hybrid DFT (HSE06) run on Hf4CoP in I422 finished: ΔH_f = -0.56 eV atom⁻¹